## PdPt$_2$Si$_2$ [P4/mbm]
WC results
density of states within about 0.4 eV of the Fermi level: 0.181 states/eV per atom

## Ti5Ge3 [Fmmm], neutral Ge vacancy (9-fold site), 32-atom cell
DFT (PBEsol) results
density of states within about 0.4 eV of the Fermi level: 1.093 states/eV per atom

## Sc$_3$Pd$_2$Ga$_4$ [P$\bar{6}$]
TPSS results
density of states within about 0.4 eV of the Fermi level: 0.405 states/eV per atom

## Ag$_8$Au$_2$Sn$_2$BiSb$_3$ [Fmm2]
r2SCAN meta-GGA results
density of states within about 0.4 eV of the Fermi level: 0.334 states/eV per atom
energy of mixing from Ag4AuSnSb2 and Ag4AuSnBi2 in the P-4m2 structure: 0.330 meV/atom

## Zn$_3$Al$_2$Sn$_3$N$_8$ [Pm]
HSE06 hybrid DFT results
density of states within about 0.4 eV of the Fermi level: 0.074 states/eV per atom

## TiCuAl$_5$ [R3m], Zn substitutional on Al (Zn$_{Al}$) (site 4 of 5), 1 in 20
r2SCAN meta-GGA results
density of states within about 0.4 eV of the Fermi level: 0.549 states/eV per atom

## SrW$_4$O$_{12}$ [Im$\bar{3}$m], neutral O self-interstitial (O$_{i}$), 34-atom cell
DFT (PBEsol) results
density of states within about 0.4 eV of the Fermi level: 0.368 states/eV per atom

## Sc$_4$CS$_3$ [I4/mmm]
BEEF-vdW results
density of states within about 0.4 eV of the Fermi level: 0.371 states/eV per atom

## YPd$_8$Ga$_4$ [C2/m]
r2SCAN+rVV10 results
density of states within about 0.4 eV of the Fermi level: 0.389 states/eV per atom

## Fe$_5$GaP [P4/mmm]
r2SCAN meta-GGA results
density of states within about 0.4 eV of the Fermi level: 0.566 states/eV per atom
spin polarisation near the Fermi level: -17.02 %
largest spin moment on one atom: 2.592 μB

## IrIn$_6$ [P4/mmm]
r2SCAN+rVV10 results
density of states within about 0.4 eV of the Fermi level: 0.430 states/eV per atom

## Ge$_5$Te$_6$ [C2/m]
r2SCAN+rVV10 results
density of states within about 0.4 eV of the Fermi level: 0.441 states/eV per atom

## ScTaC$_2$ [Pmmn], neutral vacant Ta site (Va$_{Ta}$), 32-atom cell
DFT (PBEsol) results
density of states within about 0.4 eV of the Fermi level: 0.301 states/eV per atom

## ScAu$_2$Al [Fm$\bar{3}$m], neutral vacant Au site (Va$_{Au}$), 32-atom cell
DFT (PBEsol) results
density of states within about 0.4 eV of the Fermi level: 0.450 states/eV per atom

## PdCu$_5$Zn$_6$ [Cmmm], neutral C interstitial defect (C$_{i}$), 36-atom cell
HSEsol results
density of states within about 0.4 eV of the Fermi level: 0.222 states/eV per atom

## A15 Nb$_3$Ir, Ta substitutional on Ir (Ta$_{Ir}$), 1 in 8
DFT (PBEsol) results
density of states within about 0.4 eV of the Fermi level: 0.768 states/eV per atom

## palladium diselenide (PdSe$_2$) [Pa$\bar{3}$], Be substitutional on Pd (Be$_{Pd}$), 1 in 16
vdW-DF3-opt2 results
density of states within about 0.4 eV of the Fermi level: 0.570 states/eV per atom

## Mo$_3$Se$_3$I [R$\bar{3}$]
DFT (PBEsol) results
density of states within about 0.4 eV of the Fermi level: 0.589 states/eV per atom

## dihafnium silicide (Hf$_2$Si) [I4/mcm], In substitutional on Si (In$_{Si}$), 1 in 8
r2SCAN+SOC results
density of states within about 0.4 eV of the Fermi level: 0.474 states/eV per atom

## Mg$_9$LaSc$_2$ [C2/m], neutral vacant Mg site (Va$_{Mg}$) (10-fold site), 36-atom cell
AM05 results
density of states within about 0.4 eV of the Fermi level: 0.950 states/eV per atom

## ScZrP$_2$ [R$\bar{3}$m], Hf substitutional on Zr (Hf$_{Zr}$), 1 in 7
OFR2 results
density of states within about 0.4 eV of the Fermi level: 0.367 states/eV per atom

## FeInGaO$_4$ [Imma], neutral Ga antisite on the Fe site (Ga$_{Fe}$), 28-atom cell
HSE06 hybrid DFT results
density of states within about 0.4 eV of the Fermi level: 0.044 states/eV per atom
spin polarisation near the Fermi level: -4.03 %
net spin moment of the cell: 12.05 μB
largest spin moment on one atom: 3.624 μB

## VRh$_2$Ga [I4/mmm], Fe substitutional on Rh (Fe$_{Rh}$), 1 in 16
r2SCAN meta-GGA results
density of states within about 0.4 eV of the Fermi level: 0.609 states/eV per atom
spin polarisation near the Fermi level: 13.92 %
net spin moment of the cell: 4.407 μB
largest spin moment on one atom: 2.364 μB

## LaPdAuSn$_2$ [P$\bar{1}$], neutral vacant La site (Va$_{La}$), 30-atom cell
r2SCAN meta-GGA results
density of states within about 0.4 eV of the Fermi level: 0.438 states/eV per atom